Calculated properties

- amorphous multicomponent oxide with In, Ga and Zn cations in a mole ratio of 2:1:1, O atom (neighbours Zn at 1.95 Å (which has 4 O), Zn at 2.01 Å (4 O), In at 2.04 Å (4 O), Zn at 2.34 Å (5 O); 3.06 Å from the defect) at an O vacancy (charge 0; the missing O was bonded to 3 In and 1 Zn; nearest metals Zn at 1.7 Å, In at 2.1 Å, In at 2.1 Å, In at 2.6 Å and In at 3.5 Å): HSE06 on r2SCAN geometries (remark: such values missed their lab check; a learned potential made the glass) quadrupole coupling C_Q of ¹⁷O -2.54 MHz, field-gradient asymmetry η 0.42
- amorphous InGaZnO4 with a low mass density of 4.75 g cm⁻³, O atom (bonded to 1 In, 1 Ga and 1 Zn; 3.54 Å from the defect) at interstitial H (charge -1; as a hydroxyl; nearest metals Ga at 2.3 Å, In at 2.6 Å, Zn at 3.0 Å, Ga at 3.1 Å and In at 3.1 Å): HSE06 on r2SCAN geometries (remark: such values missed their lab check; a learned potential made the glass; metals trap two of the electrons, and in HSE06 such forms are almost never as stable as charge +1) quadrupole coupling C_Q of ¹⁷O 4.95 MHz
- amorphous multicomponent oxide with In, Ga and Zn cations in a mole ratio of 1:1:2, O atom (bonded to 1 In and 3 Zn at 1.93 to 2.11 Å), defect-free, quenched sample 6: DFT (r2SCAN) (remark: such values missed their lab check; a learned potential made the glass) quadrupole coupling C_Q of ¹⁷O -2.63 MHz, field-gradient asymmetry η 0.68
- amorphous multicomponent oxide with In, Ga and Zn cations in a mole ratio of 2:2:1, O atom (bonded to 2 In, 1 Ga and 1 Zn; 2.77 Å from the defect) at interstitial H (charge -1; as H on metal; nearest metals In at 1.7 Å, Ga at 2.5 Å, Ga at 2.6 Å, Zn at 3.2 Å and Ga at 3.3 Å): DFT (r2SCAN) (remark: such values missed their lab check; a learned potential made the glass; usually not the lowest form at this charge; includes a lasting rearrangement of the glass) quadrupole coupling C_Q of ¹⁷O 6.28 MHz, field-gradient asymmetry η 0.61
- amorphous multicomponent oxide with In, Ga and Zn cations in a mole ratio of 5:1:6, O atom (bonded to 2 In and 2 Zn; 2.53 Å from the defect) at interstitial H (charge -1; as a hydroxyl; nearest metals Zn at 2.3 Å, In at 2.6 Å, In at 2.8 Å, Zn at 2.9 Å and In at 2.9 Å): LAK on r2SCAN geometries (remark: such values missed their lab check; a learned potential made the glass; it may ionize in a larger cell; metals trap two of the electrons, and in HSE06 such forms are almost never as stable as charge +1) quadrupole coupling C_Q of ¹⁷O 1.51 MHz
- amorphous In-Ga-O with In:Ga = 1:5, O atom (bonded to 1 In and 2 Ga at 1.84 to 2.30 Å), defect-free, quenched sample 1: r2SCAN with semicore states (remark: such values missed their lab check; a learned potential made the glass) quadrupole coupling C_Q of ¹⁷O 4.42 MHz
- amorphous In-Zn-O with In:Zn = 1:2, O atom (bonded to 2 In and 2 Zn; 3.63 Å from the defect) at an O vacancy holding two H (charge +2; as one H on metal and a hydroxyl; the missing O was bonded to 2 In and 2 Zn; nearest metals Zn at 1.9 Å, In at 2.0 Å, In at 2.3 Å, Zn at 3.0 Å and Zn at 3.5 Å): HSE06 on r2SCAN geometries (remark: such values missed their lab check; a learned potential made the glass) quadrupole coupling C_Q of ¹⁷O 2.68 MHz
- amorphous multicomponent oxide with In, Ga and Zn cations in a mole ratio of 2:1:2, O atom (bonded to 2 In and 2 Zn; 3.55 Å from the defect) at an O vacancy holding one H (charge +1; as H on metal; the missing O was bonded to 3 In and 1 Ga; nearest metals Ga at 1.8 Å, In at 2.4 Å, In at 2.5 Å, In at 2.5 Å and Ga at 3.6 Å): HSE06 on r2SCAN geometries (remark: such values missed their lab check; a learned potential made the glass) quadrupole coupling C_Q of ¹⁷O 2.06 MHz
- amorphous multicomponent oxide with In, Ga and Zn cations in a mole ratio of 1:2:1, O atom (bonded to 1 In and 2 Ga; 3.52 Å from the defect) at an O vacancy (charge 0; the missing O was bonded to 1 In, 1 Ga and 1 Zn; nearest metals Ga at 1.6 Å, Zn at 1.8 Å, In at 2.0 Å, Zn at 3.4 Å and Ga at 3.5 Å): LAK on r2SCAN geometries (remark: such values missed their lab check; a learned potential made the glass) quadrupole coupling C_Q of ¹⁷O 4.88 MHz
- amorphous In-Ga oxide (In:Ga = 2:1), O atom (bonded to 3 In at 2.00 to 2.10 Å), defect-free, quenched sample 2: r2SCAN with semicore states (remark: such values missed their lab check; a learned potential made the glass) quadrupole coupling C_Q of ¹⁷O 5.53 MHz
- amorphous In-Ga-O with In:Ga = 1:1, O atom (bonded to 3 In and 1 Ga at 1.86 to 2.35 Å), defect-free, quenched sample 4: r2SCAN with semicore states (remark: such values missed their lab check; a learned potential made the glass) quadrupole coupling C_Q of ¹⁷O 4.01 MHz
- amorphous In-Ga-Zn oxide (In:Ga:Zn = 5:1:3), O atom (neighbours In at 2.07 Å (which has 5 O), In at 2.09 Å (6 O), In at 2.20 Å (6 O); 3.6 Å from the defect) at an O vacancy (charge 0; the missing O was bonded to 2 In, 1 Ga and 1 Zn; nearest metals In at 1.6 Å, In at 2.0 Å, Zn at 2.5 Å, Ga at 2.8 Å and Zn at 3.6 Å): HSE06 on r2SCAN geometries (remark: such values missed their lab check; a learned potential made the glass) quadrupole coupling C_Q of ¹⁷O 3.43 MHz, field-gradient asymmetry η 0.58